First-principles data

zinc-blende MgS
functional: HSE06
highest Gamma-point phonon wavenumber of the calculated cell: 345.5 cm-1

Ga2CuAuO4 (No. 187)
functional: HSE06
heat of formation: -1.31 eV per atom

InZn2CdSr (No. 44)
functional: HSE06
calculated bandgap energy: 0.00 eV

Zn2Ba2AsSbF2 (No. 99)
functional: PBEsol
average volume per atom: 22.0 A^3/atom